{"compound": "hydroxylated monoclinic ZrO2(-111), with 4.5 bridging OH per nm²", "system": "reaction O-H* + MoOF4 → O-MoOF3* + HF, 1.33 nm² cell", "method": "HSE06-D3(BJ)//r²SCAN+rVV10", "remark": "not checked against measurements; other bonds change too", "overall reaction energy, separated reactants to separated products [eV]": -2.52, "byproduct desorption energy, E_des [eV]": 0.82}
{"compound": "α-cristobalite SiO2 cut along the (101) plane and hydroxylated to 4.9 Q³ Si–OH groups per nm²", "system": "etch step (*O)3Zr(OH) + HCl(g) → (*O)3ZrCl + H2O(g) (HCl replacing OH; Zr in place of the reacting Si atom), 1.63 nm² cell", "method": "HSE06-D3(BJ)//r²SCAN+rVV10 with a ωB97M-V cluster correction", "remark": "not checked against measurements", "overall reaction energy (isolated reactants to isolated products) [eV]": -0.41, "energy of reaction from infinitely separated reactants to surface-bound products prior to desorption [eV]": -0.99, "energy required to desorb the volatile reaction product [eV]": 0.58}
{"compound": "CH3(ads) → CH2(ads) + H(ads) on Si-terminated tetragonal MoSi2(112)", "method": "RPBE//rev-vdW-DF2", "remark": "not checked against measurements", "reaction energy E_rxn, non-interacting separate adsorbates [eV]": 0.61}
{"compound": "the reaction CH3OH* → CH3* + OH* on Al-terminated Al3Ti(110)", "method": "rev-vdW-DF2", "remark": "not checked against measurements", "reaction energy E_rxn, non-interacting separate adsorbates [eV]": -1.24}
{"compound": "slab of AlN(0001) with NH3 on one quarter of the topmost Al atoms and NH2 on all the others", "system": "etch step *Al + *NH2 + HI(g) → *Al-I + NH3(g) (HI turning NH2 into NH3), 1.00 nm² cell", "method": "HSE06-D3(BJ)//r²SCAN+rVV10", "remark": "not checked against measurements; the polar slab has an unscreened field", "energy of the separated products relative to the separated reactants for the best site found [eV]": -0.63, "energy of reaction from infinitely separated reactants to surface-bound products prior to desorption [eV]": -0.57}
{"compound": "uncovered TiN(100) surface", "system": "reaction BH3 → BH2* + H* (dissociative adsorption), 1.16 nm² cell", "method": "RPBE//r²SCAN+rVV10", "remark": "not checked against measurements", "reaction energy from separated reactants to product [eV]": -0.52}
{"compound": "reaction AlCl3* + CoCl2* → AlCl4* + CoCl* on the Al/Co-terminated CoAl(110) surface", "method": "RPBE//rev-vdW-DF2", "remark": "this method puts whole depositions too far uphill; a bond is so stretched that an adsorbate may be little more than its pieces; the program warned about an electronic state", "reaction energy E_rxn, non-interacting separate adsorbates [eV]": -0.69}
{"compound": "(100)-(2×1) Si0.5Ge0.5 with one F on each dimer atom", "system": "etch step (*Si)2GeF2 + F2(g) → (*Si)GeF3 + *SiF (F2 breaking the Ge-Si back bond; once the site has reacted with 1 F2), at a site where one Ge atom starts bonded to F at 1.72, F at 1.77, Si at 2.39, Si at 2.40 Å, 1.22 nm² cell", "method": "HSE06-D3(BJ)//r²SCAN+rVV10", "remark": "not checked against measurements; one random arrangement of the alloy", "reaction energy relative to the separated reactants [eV]": -6.28, "lowest reaction energy found among the sites, separated reactants to product [eV]": -6.60}
{"compound": "elementary step Al(N(CH3)2)(CH3)* ⟶ Al(CH3)* + N(CH3)2* on Al/Sc-terminated Al3Sc(111)", "method": "optB88-vdW//rev-vdW-DF2", "remark": "this method puts whole depositions too far uphill", "reaction energy E_rxn, non-interacting separate adsorbates [eV]": 0.39}
{"compound": "the reaction CH2NH2* → CHNH2* + H* on Mo(321)", "method": "RPBE//rev-vdW-DF2", "remark": "not checked against measurements", "reaction energy E_rxn, non-interacting separate adsorbates [eV]": -0.09}
{"compound": "the reaction HCO* → CH* + O* on Ir(111)", "method": "optB88-vdW//rev-vdW-DF2", "remark": "not checked against measurements", "reaction energy E_rxn, non-interacting separate adsorbates [eV]": -0.21}
{"compound": "reaction Rh(CH3C(O)CHC(CH2)O)(acac)2* → Rh(acac)2* + CH3C(O)CHC(CH2)O* on Rh(111)", "system": "acac: acetylacetonate", "method": "r²SCAN+rVV10//rev-vdW-DF2", "remark": "this method puts whole depositions too far uphill; the slab's lower magnetic state isn't used", "reaction energy E_rxn, non-interacting separate adsorbates [eV]": -0.40}
{"compound": "amorphous Al2O3 film surface with an areal OH density of 7.2/nm²", "system": "reaction [C4H9O3P]H* + Hf(NMe2)4 → [C4H9O3P]Hf(NMe2)3* + HNMe2 (Hf(NMe2)4 = tetrakis(dimethylamido)hafnium) at a full inhibitor layer of butylphosphonic acid (bound by BuPO3H2 + OH* → PC4H10O3* + H2O; 5.4 per nm²), less one molecule per cell,, 1.11 nm² cell", "method": "rev-vdW-DF2//r²SCAN+rVV10", "remark": "not checked against measurements; one patch of a glass that a learned potential made; the reference layer relaxed to a lower form; the slab has a lower form", "reaction energy from the separated reactants to the adsorbed products [eV]": -1.93, "overall reaction energy, separated reactants to separated products [eV]": -1.71}
{"compound": "hydrogenated amorphous silicon carbonitride (SiCN:H) with 39% H (modelled as Si36N22C28H54)", "system": "reaction Si-N + HCl → Si-Cl + H-N of one molecule with one Si-N bond, at one 1.79 Å bond picked for a low product and as typical, with the attacked Si bonded to 4 N, and the leaving N to 3 Si at angles of 112° and 127° to the bond", "method": "rev-vdW-DF2 on r²SCAN+rVV10 geometries", "remark": "the same calculation in r2SCAN+rVV10 missed its lab check on reaction energies; the glass is a bond-switching model", "net reaction energy E_rxn (reference: molecule in vacuum and empty glass matrix, negative values favorable) [eV]": -1.45}
{"compound": "dissociation of adsorbed CoI2 into CoI* and I* on Si-terminated CoSi2(111)", "method": "rev-vdW-DF2", "remark": "this method puts whole depositions too far uphill", "reaction energy E_rxn, non-interacting separate adsorbates [eV]": -0.04}
{"compound": "the reaction Ti(CH3NCH2)(N(CH3)2)* → Ti(N(CH3)2)* + CH3NCH2* on Si/Ti-terminated C54-TiSi2(131) (axes a < b < c)", "method": "rev-vdW-DF2", "remark": "this method puts whole depositions too far uphill", "reaction energy E_rxn, non-interacting separate adsorbates [eV]": 0.89}